Simulation summary

Crystal; Symmetry; System; Method; Remark; Heat of formation [eV atom⁻¹]; observed
HgZn7Te8; Pm; -; PBEsol; -; -0.4; -
CsCl-type iron monoaluminide; -; -; SevenNet-l3i5 (machine-learned potential); -; -0.4; formation enthalpy -50 kJ/mol (B2)
ordered Sc0.5In0.5N; P4/mmm; -; PBE; doubtful: it includes the strain energy of another functional's geometry; -0.7; -
NbMoSe4; Pmma; 2D sheet, 1 layer; PET-MAD-S 1.6 (machine-learned potential); doubtful: it includes the strain energy of another functional's geometry; -0.8; -
MnP-type vanadium monoarsenide; -; -; PET-OMAD-S (machine-learned potential); -; -0.5; -
ScTaGa2As2; F222; -; PBE+rVV10L; doubtful: it includes the strain energy of another functional's geometry; -0.4; -
AgO4I; I-42m; -; SevenNet-l3i5 (machine-learned potential); -; -0.1; -
Sn2GeSe6; R-3; sheet, 1 layer; MS2; doubtful: it includes the strain energy of another functional's geometry; -0.3; -
ordered Zr0.5Ti0.5N; R-3m; -; PBEsol; doubtful: it includes the strain energy of another functional's geometry; -2.1; -
GaB5As6; Cm; -; r²SCAN; -; 0.0; -
ZrPtSi; F-43m; -; LDA; doubtful: it includes the strain energy of another functional's geometry; -1.1; -
Cd3SeTe2; Cm; -; LAK; doubtful: it includes the strain energy of another functional's geometry; -0.7; -